First-principles data

At the r2SCAN+U level, Sr2Cr3O8 [P-1] shows a volume of 13 Å³ per atom.
According to r²SCAN, hexagonal YPdAl has a field gradient Vzz (Y) of -2.50 ×10²¹ V/m², a field gradient's asymmetry (Y) of 0.73, a field gradient Vzz (Al) of -1.01 ×10²¹ V/m², a field gradient's asymmetry (Al) of 0.29, a quadrupole coupling size (Al) of 3.57 MHz and a highest NQR line (Al) of 1.05 MHz.